DFT results

We ran r2SCAN on the point defect V_Al in θ-aluminum oxide (space group C2/m) (4-coordinate Al site, mean Al–O bond length 1.77 Å, spin-only moments 2 μB (charge -1) and 1 μB (charge -2), charge -2 in a higher-lying local minimum) (remark: such barriers missed their lab check, and real ones can be far lower) and found that its classical capture barrier from the configuration-coordinate curves (hole capture at charge -2) is 0.21 eV and its Marcus capture barrier (hole capture at charge -2) is 0.15 eV.